Computed values

rev-vdW-DF2 gives the reaction Ir(CH2CHCHCH2)(Cp)* → Ir(cyclo[CCHCHCHCH])(CH2CHCHCH2)* + H* on Ir(111) precovered with 1.9 (Cp) per nm² (1.61 nm² cell) (remark: this method missed its lab check on clean surfaces' barriers; the layer has a lower arrangement that the search missed) an energy barrier for the surface reaction from the adsorbed initial state of 0.33 eV. RPBE ΔSCF on r2SCAN+rVV10 geometries predicts that a C atom (in C2H6N; bonded to 3 H and N; one of 2 alike) of the adsorbed product of the step SiMe3* → SiMe2* + Me* (earlier: SiMe3(NMe2) dissociates at its bond to NMe2) on clean Rh(111) surface (coverage 1.01 per nm²) (remark: its lab check passed, but had no case like this; the product may have lower forms) has a BE(C 1s) relative to the Fermi edge with single-line experimental calibration of 285.03 eV. rev-vdW-DF2 gives the band of the rock of CH3 bonded to C (mixed with the rock of CH2 bonded to C and O; the 3rd highest in wavenumber of 3 such; one mode per cell) at the reacting site after the step O-H* + SiMe3(OEt) → O-SiMe2(OEt)* + CH4 on low-cristobalite SiO2(101) (single-silanol coverage: 4.9 nm⁻²) (1.6 nm² cell) (remark: not checked against measurements; the product may have lower forms) an IR intensity per cell from the dynamic dipole normal to the surface of 2.5 km/mol. RPBE on r2SCAN+rVV10 geometries gives a tetragonal P4mm PbZr0.5Ti0.5O3(001) ferroelectric capacitor with Ag(001) electrodes under short-circuit boundary conditions (16 cation planes thick, ending in (Zr,Ti)O2 below and PbO above, ordered alloy, fcc Ag strained to fit the film, single domain, polarized away from the top interface) (remark: not checked against measurements; an interface reacted; a band edge may be pinned at the Fermi level) an internal electric field along the film normal (positive along the polarization) of -3.9 MV/cm. ωB97M-V//ωB97X-D3(BJ) predicts that the gas-phase dissociative ionization e⁻ + Fe(CO)4(PMe3) → Fe(CO)4 + PMe3⁺ + 2 e⁻ (remark: not checked against measurements; the double hybrid and the other functionals disagree; a ground state's spin is unsure) has a 0 K thermochemical threshold energy of 9.65 eV. r²SCAN predicts that a Zn atom (bonded to 4 O; 3.51 Å from the defect) at an O vacancy holding one H (charge -1; as H on metal; the missing O was bonded to 1 In and 3 Zn; nearest metals Zn at 1.5 Å, Zn at 1.9 Å, In at 2.2 Å, Zn at 2.7 Å and Zn at 2.9 Å) in In-Zn-O in the amorphous phase (In:Zn at. ratio 1:3) (remark: not checked against measurements; a learned potential made the glass; it may ionize in a larger cell; metals trap two of the electrons, and in HSE06 such forms are almost never as stable as charge +1; without the cell's charged background, about 0.2 eV higher per unit of positive charge; with the core hole its sign may differ) has an initial-state Zn 1s core-level binding energy shift relative to the Zn average in the defect-free film of -0.28 eV and a Zn 1s binding energy shift without final-state effects, relative to the same atom in the absence of the defect of 0.03 eV. r²SCAN predicts that interstitial O at the Σ5 (310)[001] symmetric tilt grain boundary in fcc Cu (one O atom per 0.20 nm² of boundary, pulled along its normal at 0 K with the lateral lattice held, 40-site bicrystal 3.6 Å across at its narrowest with boundaries 12 Å apart, strain counted from the clean bicrystal's length) (remark: not fully relaxed) has a maximum void radius (center to nearest nucleus) at 24% strain of 3.0 Å and a greatest lateral slip between neighboring atoms at 24% applied strain of 1.5 Å. ωB97M-V//ωB97X-D3(BJ) predicts that the gas-phase ion-pair formation e⁻ + Co(MeCp)(C4H6) → Co(MeCp)⁻ + 1,3-C4H6⁺ + e⁻ (ligand: butadiene) (remark: not checked against measurements; the double hybrid and the other functionals disagree) has a 0 K thermochemical threshold energy of 10.40 eV.